Computed values

[WC] intermetallic Ti3MoCuNi (I4/mmm) (remark: doubtful: it includes the strain energy of another functional's geometry): energy relative to the composition-weighted average of Ti3MoCu2 and Ti3MoNi2 in their P4/mmm forms = 2.794 meV/atom